First-principles data

With DFT-HSE06, we obtain for NaSrInAs2 (C2/m) a computed E_g^dir of 0.84 eV and a computed band gap with SOC of 0.81 eV.

With DFT-r2SCAN, we obtain for Sc2NiAl3 (P6_3/mmc) a perceptual lightness L* of 79, an a* coordinate in CIELAB color space of -2, a CIE b* of 5 and a CIE 1976 a,b chroma of 5.

Calculations on Cu2MnSiSe4 (I-42m) with r2SCAN shifted to the HSE06 gap yield an ordinary index n_o at 589 nm (E ⊥ c) of 3.03 and a refractive index at 589 nm for light polarized along c of 3.17.

With r2SCAN+rVV10, we obtain for PbEuTe2 (P4/mmm) a computed E_g^dir of 0.20 eV and a computed band gap with SOC of 0.00 eV.

With DFT-r2SCAN, we obtain for MnCu6Ge2 (C2/m) an average QTAIM charge of Mn of 0.68 e, an average QTAIM charge of Cu of -0.04 e and an average QTAIM charge of Ge of -0.22 e.

Calculations on Rb2K2ZnP2 (R-3m) with r2SCAN+rVV10 yield an effective hole mass parallel to the ab plane of 2.5 m0 and a hole effective mass along the c axis of 3.0 m0.

With r2SCAN+rVV10, we obtain for NaUS3 (P21/m) a sodium electric field gradient (V_zz) of -0.124 ×10²¹ V/m², an asymmetry parameter η of the Na EFG tensor of 0.18, a modulus of the sodium nuclear quadrupole coupling e²Qq/h of 0.312 MHz and a highest Na NQR frequency of 0.157 MHz.

Calculations on Pt2InGa3 (Pmc21) with DFT-r2SCAN yield a DOS at E_F of 0.33 per eV per atom.

With r2SCAN+U, we obtain for Ba2AlMoO6 (C2/m) an electron effective mass along a of 3.0 m0 and an electron effective mass m_e* along the b direction of 9.4 m0.

With DFT-r2SCAN, we obtain for SrMg11Ni (C2/m) a perceptual lightness L* of 91, an a* coordinate in CIELAB color space of -1, a CIE b* of 0.00 and a CIE 1976 a,b chroma of 1.

With DFT-r2SCAN, we obtain for Tl2MgO4 (Imma) a magnesium electric field gradient (V_zz) of -0.37 ×10²¹ V/m², an asymmetry parameter η of the Mg EFG tensor of 0.92, a modulus of the magnesium nuclear quadrupole coupling e²Qq/h of 1.77 MHz and a highest Mg NQR frequency of 0.475 MHz.

Calculations on Sc2CoZn (P4/mmm) with DFT-r2SCAN yield a perceptual lightness L* of 72, an a* coordinate in CIELAB color space of -2, a CIE b* of 2 and a CIE 1976 a,b chroma of 3.